Simulation summary

Crystal, Symmetry, Case, Method, Remark, Result
adsorbed Mo(NH3)I2 on β-phase Mo2N(001) with a mixed Mo–N termination, -, -, optB88-vdW//rev-vdW-DF2, "the same calculation in rev-vdW-DF2 missed its lab check; some starts fell apart, so it may be short-lived", "formation energy (against Mo(s), HI(g), NH3(g) and H2(g)) -4.45 eV"
BOC(CF3)(CHC(CF3)(O)) adsorbed on the Rh (100) facet, -, -, rev-vdW-DF2, this method missed its lab check, "formation energy (against BH3(g), H2O(g), CH4(g), HF(g) and H2(g)) 5.41 eV"
an N vacancy near the interface of Al2O3 on Al0.25Ga0.75N(0001), -, "3.5 Å into the Al0.25Ga0.75N from interface 2, the N face, (000-1), of Al0.25Ga0.75N against Al2O3, at a site bonded to 4 Ga, Fermi level at the VBM of Al0.25Ga0.75N, against N2 molecules", r²SCAN, one site in one model; not converged with the cell's size; not checked against measurements, formation energy (charge +3) 0.46 eV
HCOO adsorbed on Ru(0001) precovered with 3.1 Me-amd per nm², -, "1.59 nm² cell, Me-amd: N,N'-dimethylacetamidinate", optB88-vdW//rev-vdW-DF2, the same calculation in rev-vdW-DF2 missed its lab check on clean surfaces, "formation energy (against H2O(g), CH4(g) and H2(g)) 0.90 eV"
CH3C(CH3)NCHCH adsorbed on Al-terminated NiAl(100), -, -, RPBE//rev-vdW-DF2, the same calculation in rev-vdW-DF2 missed its lab check, "formation energy (against CH4(g), NH3(g) and H2(g)) 5.02 eV"
CH3O adsorbed on Mo(110) precovered with 1.1 PhMe per nm², -, 1.75 nm² surface supercell, r²SCAN+rVV10//rev-vdW-DF2, the same calculation in rev-vdW-DF2 missed its lab check on clean surfaces, "formation energy (against CH4(g), H2O(g) and H2(g)) -0.50 eV"
Al(CH3)2 on Al-terminated Al3Ta(110) with 17.2 F atoms per nm² preadsorbed, -, 1.4 nm² surface supercell, optB88-vdW//rev-vdW-DF2, the same calculation in rev-vdW-DF2 missed its lab check on clean surfaces; the surface itself rearranges; the layer rearranges into a lower form than its reference; may include a further rebuilding of the surface; the layer is metastable, "formation energy (against Al(s), CH4(g) and H2(g)) -0.20 eV"
AlCp adsorbed on Al/Ru-terminated RuAl(110), -, -, optB88-vdW//rev-vdW-DF2, "the same calculation in rev-vdW-DF2 missed its lab check; an adsorbate's ring lies on the surface, and has nearly left its metal", "formation energy (against AlCp(g)) -2.81 eV; formation energy (against Al(s), CH4(g) and H2(g)) 3.77 eV"
RhSi, No. 62, neutral vacancy on the rhodium sublattice, PBEsol on r²SCAN geometries, not checked against measurements, formation energy (against bulk Rh) 2.87 eV
adsorbed CH2OH on Ir(111) (cyclopentadienyl precoverage 1.9 nm⁻²), -, 1.61 nm² surface supercell, optB88-vdW//rev-vdW-DF2, the same calculation in rev-vdW-DF2 missed its lab check on clean surfaces; the layer has a lower arrangement that the search missed, "formation energy (against CH4(g), H2O(g) and H2(g)) 0.87 eV"
oxygen interstitial near the interface between orthorhombic Hf0.5Zr0.5O2(100) and amorphous Al2O3, -, "0.6 Å into the orthorhombic Hf0.5Zr0.5O2 from interface 1, bonded to 1 Al + 1 Hf + 1 O + 1 Zr at charge +2, bonded to 1 Al + 1 Hf + 1 Zr at charge -2, Fermi level at the VBM of orthorhombic Hf0.5Zr0.5O2, against O2 molecules", r²SCAN, one site in one model; the defect moves or rebonds away from this site; not checked against measurements, formation energy (charge +2) 0.05 eV; formation energy (charge -1) 2.82 eV; formation energy (charge -2) 4.26 eV
adsorbed SiCl2N(CH3)2 on the Mo–Si-terminated t-MoSi2(110) surface (t = tetragonal), -, -, rev-vdW-DF2, "this method missed its lab check; some starts fell apart, so it may be short-lived", "formation energy (against CH4(g), NH3(g), SiH4(g), HCl(g) and H2(g)) -2.05 eV"
F on O's site in amorphous In-Ga oxide (In:Ga = 3:1), -, "at an O site originally bonded to Ga at 1.85 Å, In at 2.17 Å, In at 2.31 Å, In at 2.32 Å, Fermi level at the conduction band minimum, against ½F2 and ½O2", r²SCAN, a learned potential made the glass; not checked against measurements; one site in one model, formation energy (charge +1) -0.93 eV
chlorine interstitial defect in amorphous In-Ga-Zn oxide of metal composition In:Ga:Zn = 3:2:1, -, "where the charge -1 state is a chloride ion with Cl bound to one In at 2.60 Å and another at 2.69 Å, Fermi energy at the conduction band edge, relative to half a Cl2 molecule", HSE, a learned potential made the glass; not checked against measurements; one site in one model; includes a lasting rearrangement of the glass, formation energy (charge -1) -0.97 eV
"SiH2CH3 on I-covered, Si-terminated TiSi2(111) (C54 phase, I coverage 5.9 nm⁻²)", -, 1.36 nm² surface supercell, r²SCAN+rVV10//rev-vdW-DF2, the same calculation in rev-vdW-DF2 missed its lab check on clean surfaces; the surface itself rearranges; the layer has a lower arrangement that the search missed, "formation energy (against CH4(g), SiH4(g) and H2(g)) 0.05 eV; change in adsorption energy from the clean surface (positive if weaker) 0.35 eV"
Si vacancy near the interface of SiO2 on Si(001) under 1.5% biaxial tension, -, "at a depth of 2.1 Å in the Si from interface 1, site bound to 4 Si, Fermi energy at the Si valence band edge, Si as reference state", r²SCAN, one site in one model; the defect moves or rebonds away from this site; includes a wider rearrangement of the stack; its rebonding leaves an atom further out short of a bond; not checked against measurements, formation energy (charge -1) 2.42 eV
"Ga vacancy near the SiO2/GaN interface, polar faces", -, "3.3 Å into GaN from interface 1, Ga-face (0001) GaN against SiO2, site bonded to 4 N, E_F at the GaN VBM, μ_Ga from α-Ga", r²SCAN, one site in one model; a broken-symmetry spin state; not checked against measurements, formation energy (charge +1) 7.15 eV
interstitial oxygen near the interface of SiO2 with Si0.75Ge0.25(001) pseudomorphically strained to Si, -, "1.8 Å into the Si0.75Ge0.25 from interface 1, bonded to 2 Si at charge 0, bonded to 2 Si at charge -2, Fermi level at the VBM of Si0.75Ge0.25, against O2 molecules", HISS, one site in one model; its rebonding leaves an atom further out short of a bond; its depth differs with its charge; not checked against measurements, formation energy (charge -1) 0.20 eV